First-principles data

| Compound | Symmetry | Case | Theory | CO adsorption energy from relaxation with a machine-learned potential [eV] |
|---|---|---|---|---|
| Al1 Mg2 Rh2 | I4/mmm, #139 | (001) facet | PET-MAD, on a structure that it relaxed and DFT didn't | -0.66 |